First-principles data

## KNa2AsS4 (I-42m, no. 121)
DFT (PBEsol) results
formation energy: -0.80 eV/atom

## Sn2GeSi5 (Cmm2, no. 35)
DFT (PBEsol) results
formation energy: 0.10 eV/atom

## YAl2S3 (P-3m1, no. 164)
DFT-LDA results
remark: doubtful: it includes the strain energy of another functional's geometry
formation energy: -1.17 eV/atom

## Ga6N2P3As (P3m1, no. 156)
HSE06 hybrid DFT results
formation energy: -0.24 eV/atom

## TiVCo2Bi2 (P-4m2)
DFT (PBEsol) results
formation energy: -0.08 eV/atom

## Zr3Rh2NiGa3 (P-62m)
HSE06 hybrid DFT results
formation energy: -0.93 eV/atom

## BaSrMg4 (F-43m, no. 216)
SCAN results
formation energy: -0.09 eV/atom

## Ca3CoC4 (C2/m, no. 12)
r2SCAN meta-GGA results
formation energy: -0.20 eV/atom